Computed values

| compound | system | theory | remark | energy of the transition state with respect to the separated reactants [eV] | ΔE‡ (from the adsorbed state) [eV] | shift of the transition-state energy by the inhibitor, inhibited less uninhibited surface, each at its best site [eV] |
|---|---|---|---|---|---|---|
| a-SiO₂ (4.1 OH/nm²) | reaction O-H* + MoOCl4 → O-MoOCl3* + HCl at a full inhibitor layer of acetic acid (bound by AcOH + OH* → C2H3O2* + H2O; 3.4 per nm²), 1.45 nm² supercell | optB88-vdW//r²SCAN+rVV10 | not checked against measurements; an unconfirmed saddle; one patch of a glass that a learned potential made; the slab has a lower form | 1.35 | 2.46 | 1.77 |